DFT results

hydroxylated monoclinic HfO2(001) surface (7.6 bridging OH/nm²), surface Hf atom (bonded to 6 O, and to N of the adsorbate; 1.0 Å below the adsorbate-free surface's top heavy atom; one of 2 alike) beside the adsorbed product of the step O-H* + ZrCp(NMe2)3 → O-Zr(C5H5)(NMe2)2* + HNMe2, adsorbate coverage of 0.95 per nm² by r2SCAN on r2SCAN+rVV10 geometries (remark: the product may have lower forms) => Bader charge of Hf (ground state) 2.64 e, Bader charge of Hf (with the core hole, counting its charge) 2.77 e